Crystal, Symmetry, Method, Average partial charge on zirconium by Bader partitioning [e], Average partial charge on iron by Bader partitioning [e], Average partial charge on antimony by Bader partitioning [e]
zirconium iron antimonide Zr5FeSb3, P6_3/mcm, r2SCAN, 1.13, -1.02, -1.55